First-principles data

[r²SCAN+U+rVV10] Cl₆InNaTi [P312]: average Bader charge of Na = 0.88 e, average Bader charge of In = 0.91 e, average Bader charge of Ti = 2.14 e, average Bader charge of Cl = -0.66 e